- AlGaSnBi2 [I-4m2]: GGA-PBEsol (remark: doubtful) energy relative to the P4/nmm order -10.19 meV/atom